Computed values

formula	theory	result
BaAg$_{2}$ (011) on a cubic carbon (111) substrate	r2SCAN+rVV10	shortest distance across 2.26 Å
calcium (110) on a Ni$_{5}$Ge$_{3}$ (100) substrate	r2SCAN+rVV10	work of separation 2.61 J/m²; shortest distance across 2.65 Å; contact potential -1.89 eV